1. InGaAsSb (space group P3m1), P substituting for As, 1 in 9: LDA lattice parameter a 4.243 Å, c lattice constant 7.078 Å, average distance from the dopant site to its 4 nearest neighbors 2.491 Å, change in average atomic volume -0.578 %